Calculated properties

- copper indium gallium oxide Cu2InGaO4 (P-3m1): revPBE+D3(BJ) mean electron effective mass 0.46 electron masses
- Mg2 S3 Se1 Zn2 (Pmm2): PBEsol mean electron effective mass 0.19 electron masses
- copper cadmium titanium sulfide Cu2CdTiS4 (I-42m): PBEsol mean electron effective mass 0.82 electron masses
- Sn3Se4S2 (P-1): PBE+D3(BJ) mean electron effective mass 0.30 electron masses
- WMoSe4 (C2/m), sheet, 2 layers: r²SCAN+rVV10 (remark: doubtful) mean electron effective mass 0.53 electron masses
- Pt1 S3 Se3 Sn2 (Cm): r2SCAN mean electron effective mass 0.76 electron masses
- O4 Si1 Zn2 (Pbam): LDA mean electron effective mass 0.29 electron masses
- C4 Si1 Sn3 (P-43m): PBE mean electron effective mass 2.32 electron masses
- rubidium potassium mercury oxide RbKHgO2 (Cmcm): PBEsol mean electron effective mass 0.79 electron masses
- Br1 Cl1 N2 Ti2 (Pmm2): LDA mean electron effective mass 0.27 electron masses
- Ba1 Ca3 Cl4 F4 (I4mm): PBE mean electron effective mass 0.69 electron masses
- rutile TiO2 (P42/mnm): vdW-DF2 (remark: doubtful) mean electron effective mass 0.90 electron masses [lab value: TiO2 (anatase, I41/amd): electron mass 1 m_e (single crystal)]
- Al7 As2 P3 Sb2 (P1): vdW-DF-cx (remark: doubtful) mean electron effective mass 0.33 electron masses
- In4 S3 Se1 (R3m): PBE+D3(BJ) mean electron effective mass 0.11 electron masses
- GeTiO3 (R-3), sheet, 2 layers: LDA mean electron effective mass 2.34 electron masses
- Hf2 S3 Se1 (Cm), nanosheet, 2 layers: PBE+D3(BJ) (remark: doubtful) mean electron effective mass 0.39 electron masses
- S7 Sb8 Se1 Te4 (Pm): PBE+D3(BJ) mean electron effective mass 0.26 electron masses
- Ge1 N8 Si4 Sn1 (Pm): r2SCAN mean electron effective mass 0.42 electron masses
- cubic double perovskite Sr2ScTaO6: PBEsol mean electron effective mass 0.53 electron masses
- Al6 As1 P4 Sb1 (Cm): PBE (remark: doubtful) mean electron effective mass 0.32 electron masses
- tantalum niobium oxide TaNb5O15 (P1): r2SCAN (remark: doubtful) mean electron effective mass 2.09 electron masses
- MgZn3CdO5 (Cm): PBE+D3 mean electron effective mass 0.15 electron masses
- Na1 O2 Sb1 (C2/c): vdW-DF-cx mean electron effective mass 0.42 electron masses
- YScInN3 (I4mm): revTPSS (remark: doubtful) mean electron effective mass 0.29 electron masses